Simulation summary

We ran PBEsol on Nb2MnSi2 (P4/mbm) (remark: not the ground state; without LO-TO splitting) and found that its highest Γ-point phonon frequency is 506 cm-1.